Formula	Space group	Method	Phonon-limited resistivity at 300 K [μΩ cm]	Phonon-limited mean free path of electrons at 300 K [nm]
antiperovskite manganese nickel nitride	Pm-3m	phonons alone in PBEsol, with the spins held in order, at 300 K	179.85	1.1
trigonal Co$_{3}$Al$_{2}$Si	P-3m1	phonons alone in PBEsol, with the spins held in order, at 300 K	5.26	76.9
L21 Co$_{2}$VSi	-	phonons alone in PBEsol, with the spins held in order, at 300 K	64.56	1.9
FeCoB	Fmmm	phonons alone in PBEsol, with the spins held in order, at 300 K	16.13	8.0